{"formula": "rhombohedral ordered AlP0.2As0.8", "sg": "R3m, no. 160", "case": "biaxially strained by -0.5% in the (0001) plane", "xc": "DFT (PBEsol)", "hole mass (harmonic mean over directions) [m_e]": 0.272, "energy relative to the unstrained cell [meV/atom]": 0.612, "mean in-plane stress, positive in tension [GPa]": -0.831}
{"formula": "monoclinic ordered ZnS0.75Se0.25", "sg": "Pm, no. 6", "case": "+1.5% [001] uniaxial strain, lateral dimensions fixed", "xc": "DFT (PBEsol)", "hole mass (harmonic mean over directions) [m_e]": 0.373, "energy relative to the unstrained cell [meV/atom]": 1.443, "uniaxial stress, positive in tension [GPa]": 1.778}
{"formula": "cubic CN8Si5", "sg": "F-43m, no. 216", "xc": "DFT-LDA", "remark": "doubtful", "hole mass (harmonic mean over directions) [m_e]": 0.710}
{"formula": "monoclinic LuScSe7Si2", "sg": "C2, no. 5", "case": "at 8 gigapascals", "xc": "DFT (PBEsol)", "hole mass (harmonic mean over directions) [m_e]": 0.295}
{"formula": "rhombohedral AgO2Sc", "sg": "R3m, no. 160", "xc": "DFT (PBE)", "remark": "doubtful", "hole mass (harmonic mean over directions) [m_e]": 0.935}
{"formula": "monoclinic ordered Sn0.5Si0.5O2", "sg": "C2, no. 5", "xc": "DFT (PBEsol)", "remark": "doubtful", "hole mass (harmonic mean over directions) [m_e]": 6.604}
{"formula": "rhombohedral tin niobate (SnNb2O6)", "sg": "R3, no. 146", "xc": "DFT (PBEsol)", "remark": "doubtful", "hole mass (harmonic mean over directions) [m_e]": 3.225}
{"formula": "trigonal CdPbS2", "sg": "P3m1, no. 156", "xc": "DFT (r2SCAN)", "remark": "doubtful", "hole mass (harmonic mean over directions) [m_e]": 0.768}
{"formula": "cubic C5Ge3", "sg": "P-43m, no. 215", "xc": "DFT (PBE)", "hole mass (harmonic mean over directions) [m_e]": 0.512, "shear modulus (Hill average) [GPa]": 169.8, "Young's modulus (Hill average) [GPa]": 400.0, "elastic constant C11 [GPa]": 381.0, "elastic constant C12 [GPa]": 120.1}
{"formula": "monoclinic ordered Mg0.5Zn0.5Se", "sg": "Cm, no. 8", "xc": "mBJ", "hole mass (harmonic mean over directions) [m_e]": 0.604}
{"formula": "tetragonal KLaO6Sn2", "sg": "P4/mmm, no. 123", "xc": "PBEsol+SOC", "remark": "doubtful", "hole mass (harmonic mean over directions) [m_e]": 1.890}
{"formula": "Cs2SiF6", "sg": "Fm-3m", "case": "on the lattice of Tl2SiF6", "xc": "DFT (PBEsol)", "remark": "doubtful", "hole mass (harmonic mean over directions) [m_e]": 6.019}
{"formula": "rhombohedral ordered Ge0.6Si0.4", "sg": "R3m, no. 160", "case": "-2.4% (0001) biaxial strain, out-of-plane dimension fixed", "xc": "DFT-LDA", "remark": "doubtful: the gap is so narrow that the bands may be inverted", "hole mass (harmonic mean over directions) [m_e]": 0.106}
{"formula": "tetragonal ordered Ba0.5Sr0.5TiO3", "sg": "I4mm, no. 107", "case": "biaxially strained by -1.2% in the (001) plane", "xc": "DFT (PBEsol)", "remark": "doubtful", "hole mass (harmonic mean over directions) [m_e]": 1.176}
{"formula": "monoclinic Cd6S3Se2Te", "sg": "Cm, no. 8", "case": "biaxially strained by +1% in the (001) plane", "xc": "r2SCAN+D4", "remark": "doubtful", "hole mass (harmonic mean over directions) [m_e]": 0.369}
{"formula": "tetragonal BaCaOSe", "sg": "P4/mmm, no. 123", "case": "at 1.5 gigapascals", "xc": "DFT-LDA", "remark": "doubtful", "hole mass (harmonic mean over directions) [m_e]": 1.051}